Computed values

Task: estimate the r2SCAN+rVV10 result for AuH4Rb5 (space group C2/m).
Answer: number of electrons in occupied 4p states per Rb atom 6.0, occupied Rb 4p band center relative to the valence band maximum -10.50 eV, number of electrons in occupied 5d states per Au atom 10, occupied Au 5d band center relative to the valence band maximum -1.95 eV, number of electrons in occupied 1s states per H atom 1.6 and occupied H 1s band center relative to the valence band maximum -0.38 eV

Q: What does r2SCAN+rVV10 give for C6H10N4O4 (space group P-1)?
A: The linear pressure coefficient of E_g is -17.6 meV/GPa, the calculated change in band gap per unit volumetric strain is 0.27 eV, the calculated rate of change of the minimum vertical gap with the natural logarithm of volume is 0.16 eV and the modulus of hydrostatic compression is 15.5 GPa.

Task: estimate the r2SCAN result for V4W3 (space group I4/mmm).
Answer: shortest V–V bond length 2.63 Å and d_NN(V–W) 2.65 Å

Q: What does r2SCAN+rVV10 give for La4PTe3 (space group I4/mmm)?
A: The mean La Bader volume is 24.3 Å³, the mean P Bader volume is 36.1 Å³ and the mean Te Bader volume is 41.7 Å³.